formula & space group & system & theory & V/N [Å3/atom] \\
\hline
RuZrBr$_{6}$ & P31m, #157 & - & DFT (LDA) & 27 \\
Ir2Ni2GeSi & P4mm & - & MACE-MPA-0 (machine-learned potential) & 13 \\
AgYSi & P$\bar{6}$2m, #189 & - & hybrid DFT (HSE06) & 20 \\
TiAl3 & Pmmm & - & SCAN & 16 \\
NbLaCa$_{2}$O$_{6}$ & R3, #146 & +1% (0001) biaxial strain & DFT (LDA) & 14 \\
BiZn$_{3}$Ca$_{3}$Sb$_{2}$H$_{3}$ & R3, #146 & - & MS0 & 20 \\
ordered Cu$_{3}$Se$_{0.5}$S$_{1.5}$ & R3, #146 & - & DFT-PBEsol & 15 \\
ordered GaP$_{0.75}$Sb$_{0.25}$ & P3m1, #156 & - & PBE0-1/3 & 22 \\